Computed values

With r2SCAN+rVV10, we obtain for the (130) surface of MgHg2Se3 [Imm2] a surface energy of 0.40 J/m2.
Calculations on Pd5Te7 [C2/m] with r2SCAN yield a density of 8.09 g/cm³, an energy above competing phases of 103 meV/atom, a cohesive energy of 3.28 eV/atom and a states at Fermi level of 0.51 per eV per atom.
Calculations on BaIn2Sb4 [Pnma] with r2SCAN's bands fitted to HSE06's (with spin-orbit coupling) yield a band gap of the bands used, in HSE06 with spin-orbit coupling of 0.49 eV.
With r2SCAN+rVV10, we obtain for Hg2Te3Zn [Imm2] a calculated band gap of 0.16 eV.
With r2SCAN, we obtain for Cu2PSe4 [I-42m] a root-mean-square Fermi velocity of 2.14 10⁵ m/s, a plasma frequency along a of 2.39 eV, a plasma frequency along b of 2.39 eV and a plasma frequency along c of 2.18 eV.
Calculations on Ga2Se5 [C2/m] with HSE06, on the structure from r2SCAN+rVV10, of the electrons alone, at long wavelengths yield a birefringence in HSE06 of 1.205 and a refractive index in HSE06 of 2.962.
With HSE06, we obtain for ordered Mg0.5Cd0.5SiAs2 [I-4] a lattice thermal conductivity along a at 300 K by the Boltzmann equation in HSE06 of 10.89 W/(m K), a lattice thermal conductivity along b at 300 K by the Boltzmann equation in HSE06 of 10.89 W/(m K), a lattice thermal conductivity along c at 300 K by the Boltzmann equation in HSE06 of 9.68 W/(m K), a free path beyond which half of the heat is carried at 300 K by the Boltzmann equation in HSE06 of 278.0 nm, a mean lattice thermal conductivity with one isotope of each element at 300 K by the Boltzmann equation in HSE06 of 10.67 W/(m K) and a share of the heat-carrying phonons' scattering that is by four-phonon collisions at 300 K by the Boltzmann equation in HSE06 of 11.0 %.
With r2SCAN, we obtain for Be2Zr [P6/mmm] a shear modulus of 100 GPa and a Young's modulus of 237 GPa.